| Compound | Space group | System | Theory | Remark | Result |
|---|---|---|---|---|---|
| perovskite calcium stannate | - | Fe substituting for Sn, 1 in 8 | r²SCAN | - | lattice parameter a 5.671 Å; lattice parameter b 7.822 Å; c lattice constant 5.493 Å; average bond length at the dopant site (6 nearest neighbors) 1.966 Å; ΔV/V (per-atom volumes) -1.517 % |
| Ba2Zn2O2SeTe | P3m1 | - | LDA+U | - | hole effective mass mh* harmonically averaged over directions 0.340 m₀ |
| monoclinic MoReS4 | Cm, no. 8 | atomically thin sheet, 2 layers | HSE03 | - | theoretical Eg (direct) 1.029 eV |
| A15 SnTa3 | - | Al substituting for Sn, 1 in 16 | GGA-PBEsol | - | substitution energy -0.12 eV |
| monoclinic F6InPt | C2/m, no. 12 | - | optB88-vdW | doubtful: the average over energy may be far from the value at the Fermi level itself, and can even change the other way | density of states within about 0.2 eV of the Fermi energy 0.560 states/eV per atom |
| U2Ir2Sn | P4/mbm | - | LDA | - | density of states within about 0.4 eV of the Fermi energy 2.245 states/eV per atom; spin polarization ratio near the Fermi energy 36.86 %; largest local spin magnetic moment μ_spin 0.749 μ_B |
| rhombohedral C4Hf2TaV | R-3m, no. 166 | - | HLE17 | - | theoretical VBM–CBM gap 0.00 eV |
| cubic F6Fr2KRu | Fm-3m, no. 225 | neutral K-on-Fr antisite defect, 30-atom cell, from the pure elements | r²SCAN | - | E_f 0.30 eV |